Calculated properties

Q: What does LAK give for A15 Mo₃Pt in Pm3̄n (structure optimized with r2SCAN) (remark: the lattice has imaginary phonons at 295 K in one or more functionals)?
A: The ballistic conductance per area (across the (001) plane) is 0.715 ×10¹⁵ S/m², the ballistic conductance per area (across the (110) plane) is 0.774 ×10¹⁵ S/m² and the ballistic conductance per area (across the (111) plane) is 0.805 ×10¹⁵ S/m².

Task: estimate the r²SCAN result for B2 LuZn in Pm-3m (r2SCAN structure).
Answer: ballistic conductance per area (across the (001) plane) 0.632 ×10¹⁵ S/m², ballistic conductance per area (across the (110) plane) 0.708 ×10¹⁵ S/m² and ballistic conductance per area (across the (111) plane) 0.716 ×10¹⁵ S/m²

Q: What does LAK give for Pd8In2Se in P4/mmm (r2SCAN structure)?
A: The ballistic conductance per area (across the (001) plane) is 0.202 ×10¹⁵ S/m², the ballistic conductance per area (across the (100) plane) is 0.329 ×10¹⁵ S/m², the ballistic conductance per area (across the (110) plane) is 0.323 ×10¹⁵ S/m², the ballistic conductance per area (across the (101) plane) is 0.322 ×10¹⁵ S/m² and the ballistic conductance per area (across the (111) plane) is 0.323 ×10¹⁵ S/m².

Task: estimate the r²SCAN result for orthorhombic NbNiAs in Pnma (relaxed using the r2SCAN functional, b the shortest axis and c the longest).
Answer: ballistic conductance per area (across the (001) plane) 0.160 ×10¹⁵ S/m², ballistic conductance per area (across the (100) plane) 0.152 ×10¹⁵ S/m², ballistic conductance per area (across the (010) plane) 0.149 ×10¹⁵ S/m², ballistic conductance per area (across the (110) plane) 0.152 ×10¹⁵ S/m², ballistic conductance per area (across the (101) plane) 0.163 ×10¹⁵ S/m² and ballistic conductance per area (across the (011) plane) 0.152 ×10¹⁵ S/m²

Q: What does GGA-PBEsol give for Co2Si-type Pd₂Sn (relaxed using the r2SCAN functional, b the shortest axis and c the longest)?
A: The ballistic conductance per area (across the (111) plane) is 0.553 ×10¹⁵ S/m².

Task: estimate the HSE result for orthorhombic TaRuSi in Ima2 (r2SCAN cell and atomic positions, with b > a > c).
Answer: ballistic conductance per area (across the (001) plane) 0.163 ×10¹⁵ S/m², ballistic conductance per area (across the (100) plane) 0.420 ×10¹⁵ S/m², ballistic conductance per area (across the (010) plane) 0.149 ×10¹⁵ S/m², ballistic conductance per area (across the (110) plane) 0.365 ×10¹⁵ S/m², ballistic conductance per area (across the (101) plane) 0.305 ×10¹⁵ S/m² and ballistic conductance per area (across the (011) plane) 0.168 ×10¹⁵ S/m²

Q: What does HSE give for hexagonal Y₅Ge₃ in P6₃/mcm (structure optimized with r2SCAN)?
A: The ballistic conductance per area (across the (0001) plane) is 0.200 ×10¹⁵ S/m², the ballistic conductance per area (across the (10-10) plane) is 0.149 ×10¹⁵ S/m², the ballistic conductance per area (across the (11-20) plane) is 0.149 ×10¹⁵ S/m² and the ballistic conductance per area (across the (10-11) plane) is 0.188 ×10¹⁵ S/m².

Task: estimate the r2SCAN with spin–orbit coupling result for Nb2AlC MAX phase in P63/mmc (r2SCAN structure).
Answer: ballistic conductance per area (across the (0001) plane) 0.249 ×10¹⁵ S/m², ballistic conductance per area (across the (10-10) plane) 0.662 ×10¹⁵ S/m², ballistic conductance per area (across the (11-20) plane) 0.672 ×10¹⁵ S/m² and ballistic conductance per area (across the (10-11) plane) 0.654 ×10¹⁵ S/m²